Crystal & Space group & Theory & Result \\
\hline
Zr5S4 & I4/m, #87 & r²SCAN & optical dielectric constant (real part, 633 nm) -1.3; dielectric loss factor ε″ at 633 nm wavelength 13 \\
BaSrCuS3 & Cmcm, #63 & r²SCAN+rVV10 & main component Vzz of the EFG tensor at Ba -4.99 ×10²¹ V/m²; barium electric field gradient (EFG) asymmetry parameter 0.01; absolute value of eQV_zz/h at the barium nucleus 28.5 MHz; max. NQR freq. (Ba) 14.2 MHz; main component Vzz of the EFG tensor at Sr 3.22 ×10²¹ V/m²; strontium electric field gradient (EFG) asymmetry parameter 0.98 \\